Zn3CdSe4 (space group Amm2, orthorhombic) / vdW-DF-cx / energy of mixing from ZnSe and CdSe in the P42/mnm structure 9.791 meV/atom